Calculated properties

[mTASK] HfSSe (#12), two-dimensional (2D) nanosheet, 1L: electron effective mass m* = 0.39 m_e
[vdW-DF-cx] CaHf2Ir2 (#139), (100) surface plane, d_slab = 4.4 Å (remark: doubtful: it includes the strain energy of another functional's geometry): surface energy = 1.90 J/m2
[r²SCAN] FrSeO2F (#11), (010) surface plane, d_slab = 13.2 Å: ionization energy = 6.75 eV
[HSE03] Nb5Sn (#65), (100) surface plane, d_slab = 4.6 Å: calculated bandgap = 0.00 eV
[PBEsol] rhombohedral double perovskite Ba2BiTaO6, substitutional yttrium impurity at the tantalum site (Y(Ta)), substitution level 1/4 (remark: doubtful): substitutional energy = 2.48 eV
[HLE16] strontium zirconate (#15), (001) surface plane, d_slab = 11.1 Å: ionization energy = 6.36 eV
[HSE06] MoNi2Si3 (#160) (remark: doubtful: it includes the strain energy of another functional's geometry): ΔHf = -0.21 eV atom⁻¹
[WC] silver astatide (#216), (110) surface plane, d_slab = 9.4 Å: E_vac − E_CBM = 4.08 eV
[TM] cristobalite-type germanium dioxide (#92), (100) surface plane, d_slab = 7.5 Å: ionization energy = 7.65 eV
[HISS] Sc4SbTe3 (Pmm2): calculated bandgap = 0.00 eV
[r²SCAN] Y2Pt (Pnma), (001) surface, 13.1 Å film: work function = 2.81 eV
[PBEsol] Pb3SnS3Se (#8), neutral lead-on-tin antisite (Pb(Sn)) (next to 6 S), 48-atom supercell, elemental reference states: ΔEf = -0.19 eV
[r²SCAN] orthorhombic silver aluminate, substitutional nickel impurity at the aluminum site (Ni(Al)), substitution level 1/8: calculated widest band gap in the vicinity of the Fermi level = 1.080 eV, calculated electronic gap between occupied and empty levels = 1.080 eV; vs lab value: undoped AgAlO2 (orthorhombic β, Pna21): band gap = 2.95 eV
[r²SCAN] SrPb2F6 (#71), (100) surface plane, d_slab = 8.3 Å: ionization energy = 6.53 eV
[PBEsol] Co2Al3Si (#227), substitutional iron impurity at the cobalt site (Fe(Co)), substitution level 1/8: mean density of states in a window of roughly ±0.4 eV centred on EF = 0.331 states/eV per atom
[optB88-vdW] Ca3PdNi (#11), (010) surface plane, d_slab = 8.3 Å: mean density of states in a window of roughly ±0.2 eV centred on EF = 0.631 states/eV per atom